According to DFT-r2SCAN, U3Ni2P2 (C2/m) has a first-step iron uptake by weight of starting material of 50.0 %.